Task: estimate the LDA result for an isolated sheet of ReS4Ta (Pm, no. 6) (1 layer).
Answer: valence band maximum below the vacuum level 5.65 eV

Q: What does r2SCAN give for the (100) surface of HfO2 (Pca21) (10.4 Å film) (remark: doubtful: the cells may differ in a second way, such as a distortion that only some of them made, so their differences needn't come from the stated change)?
A: The valence band maximum below the vacuum level is 7.49 eV.

Q: What does PBE+D3(BJ) give for an isolated sheet of cuprous chloride (P4_2/ncm, no. 138) (2 layers)?
A: The valence band maximum below the vacuum level is 5.77 eV.

Task: estimate the WC result for an isolated sheet of cadmium(II) chloride.
Answer: valence band maximum below the vacuum level 8.04 eV

Q: What does LDA give for ordered Cd0.6Hg0.4Se(100) surface (I-4m2, no. 119) (4.3 Å film)?
A: The valence band maximum below the vacuum level is 5.85 eV.

Task: estimate the PBE result for the (11-20) surface of GeSi3 (R3m) (7.8 Å film, hydrogen-capped).
Answer: valence band maximum below the vacuum level 4.67 eV

Q: What does PBEsol give for ordered Mg0.4Zn0.6Te(010) surface (R3m, no. 160) (8.7 Å film)?
A: The valence band maximum below the vacuum level is 5.52 eV.

When PbS (Fm-3m) is measured, the ionisation energy is 5 eV (photoemission threshold).
Q: What does PBE give for the (001) facet of galena (lead sulphide) (6.0 Å film)?
A: The valence band maximum below the vacuum level is 4.50 eV.

When GaSe (phase not stated) is measured, the ionisation energy is 5.4 eV.
Q: What does HSE06@PBE give for an isolated sheet of gamma-gallium(II) selenide (R3m, no. 160) (1 layer)?
A: The valence band maximum below the vacuum level is 6.24 eV.

Task: estimate the LDA result for an isolated sheet of indium monoselenide (R3m, no. 160) (2 layers).
Answer: valence band maximum below the vacuum level 5.67 eV

Task: estimate the PBEsol result for BaIO2Sc(100) surface (Cmcm, no. 63) (12.1 Å film).
Answer: valence band maximum below the vacuum level 6.08 eV

Task: estimate the PBE result for ordered Zr0.5Ti0.5O2(001) surface (I4_1/a, no. 88) (7.8 Å film).
Answer: valence band maximum below the vacuum level 7.42 eV